First-principles data

Compound; System; Functional; Electronic spin-state splitting E_doublet − E_quartet [eV]
gaseous Co(acac)(CO)⁺; quartet, cation of: (acetylacetonato)(carbonyl)cobalt; ωB97M-V//ωB97X-D3(BJ); 0.34